Computed values

tricalcium diphosphide (Ca₃P₂) (No. 164), +2% strain along [112̄0], no Poisson relaxation / PBEsol / calculated band gap 0.87 eV
Pb₅C₄Ge (No. 160), external pressure of 1 GPa / PBEsol / density of states within about 0.2 eV of the Fermi level 0.192 states/eV per atom
AlGa₅N₆ (No. 8) / PET-OMAD-S+D3(BJ) (machine-learned potential) / elastic Debye temperature 629.7 K
Pt₃NiSi₄ (No. 6), +2.4% equibiaxial strain in (001), other strain components zero / MACE-MPA-0 (machine-learned potential) / energy relative to the unstrained cell 18.56 meV/atom / mean in-plane stress, positive in tension 7.975 GPa
Cd₃SSeTe (No. 156) / PBE / volume 30.3 Å³/atom
ordered Cd₀.₇₅Hg₀.₂₅Te (No. 8) / HSE06@PBE / calculated smallest direct gap 1.018 eV; vs experiment: Cd0.75Hg0.25Te (alloy, F-43m): optical gap 1.15 eV (film, electrodeposited as x = 0.72, annealed at 300 C with Hg loss, optical absorption)
B4 magnesium selenide, +3.6% [0001]/[112̄0] shear strain / PBEsol / mean electron mass 0.19 m_e
Sr₃PBi (No. 221) / r²SCAN+SOC / longitudinal speed of sound in a polycrystal 3.809 km/s / transverse speed of sound in a polycrystal 2.311 km/s / elastic Debye temperature 225.6 K
ordered CuCl₀.₅Br₀.₅ (No. 38) / PET-OMat-S (machine-learned potential) (remark: without LO-TO splitting) / top optical phonon 185 cm-1
Cu₂Ni₂Ru (No. 12), (100)-plane biaxial strain: +3% / CHGNet 0.3.0 (machine-learned potential) / volume 12.1 Å³/atom
AlB₃N₄ (No. 187), external pressure of 2 GPa / PBE+D3(BJ) / calculated band gap 3.35 eV
ordered Sn₀.₃₁₂₅Si₀.₆₈₇₅ (No. 6) / MS2 (remark: doubtful: it includes the strain energy of another functional's geometry) / energy of formation 0.19 eV/atom
ZnBeSeTe (No. 156) / PBE / density 5.014 g/cm³ / mean distance to the nearest neighbour 2.430 Å / lattice constant a 4.013 Å / lattice constant c 6.671 Å / mean distance from the Be site to its 4 nearest neighbours 2.415 Å
siderite (iron(II) carbonate) (No. 167), +2.25% [11̄00]/[0001] shear strain / PBEsol / net moment 0.80 μB/atom
ordered Ge₀.₂Si₀.₈C (No. 160), external pressure of 6 GPa / GFN1-xTB (tight binding) / density of states within about 0.2 eV of the Fermi level 0.276 states/eV per atom
PdTaGe (No. 129) / r2SCAN / energy of formation -0.20 eV/atom
HfTi3O8 (Cmmm), +1% biaxial strain in the (001) plane, other dimensions held / PBEsol / energy relative to the unstrained cell 2.755 meV/atom / mean in-plane stress, positive in tension 4.446 GPa
Ga₃AsSb₂ (No. 119), under uniaxial strain of +1.2% in the [001] direction / PBEsol / energy relative to the unstrained cell 0.691 meV/atom / uniaxial stress, positive in tension 0.770 GPa
gallium mononitride (GaN) (No. 194), external pressure of 1.5 GPa / rev-vdW-DF2 (remark: doubtful) / lattice constant c 6.723 Å
InAlO₃ (No. 148) / PBEsol0 / calculated smallest direct gap 5.184 eV
ordered Sc₀.₅Ga₀.₅N (No. 59) / PW91 (remark: doubtful: it includes the strain energy of another functional's geometry) / energy of formation -1.21 eV/atom
AlCoCu₂ (No. 164), +1.5% strain along [0001], no Poisson relaxation / PBE / mean distance to the nearest neighbour 2.598 Å / shortest distance from Co to its first shell of neighbours 2.587 Å / longest distance from Co to its first shell of neighbours 2.630 Å
InGa2AlO6 (R3) / LAK (remark: doubtful: it includes the strain energy of another functional's geometry) / energy of formation -2.37 eV/atom
ordered Hf₀.₅Ti₀.₅GeO₄ (No. 25), under uniaxial strain of +2% in the [010] direction / PBE+D3(BJ) / lattice constant a 3.050 Å / lattice constant b 3.754 Å / lattice constant c 11.85 Å / density 6.114 g/cm³ / mean distance to the nearest neighbour 1.895 Å / shortest distance from O to its first shell of neighbours 1.807 Å